Computed values

formula  space group  system  functional  remark  result  experimental value
rock-salt TaC  -  under 16 GPa  r2SCAN meta-GGA  -  electron-phonon coupling constant λ 0.833; electrons' mean free path at 300 K 4.595 nm  TaC (Fm-3m) at ambient pressure: electron–phonon coupling constant = 0.62
hexagonal TiB2  -  +2% biaxial strain parallel to (0001)  r2SCAN meta-GGA  doubtful  Drude plasma energy (along c) 3.273 eV  -
rock-salt BaTe  Fm-3m, cubic  -2% biaxial strain parallel to (110)  WC  doubtful  mean electron mass 0.35 electron masses  -
RbNa3Br4  Pm-3m, cubic  -  DFT (PBEsol)  -  static permittivity 12.7  -
GaBAs2  P-4m2, tetragonal  uniaxial strain ∥ [110]: -3.6%  SCAN  -  volume 17.6 Å³ per atom  -
ZnO  -  under 4 GPa  GLLB-SC  -  mean electron mass 0.24 electron masses  ZnO (wurtzite, P63mc) at ambient pressure: electron mass = 0.27 m_e
LiF  -  -  DFT (PBEsol)  doubtful  hole mass (harmonic mean over directions) 2.302 m_e  -
Nb3ZrN4  P-6m2, hexagonal  -  optB88-vdW  -  volume 11.1 Å³ per atom  -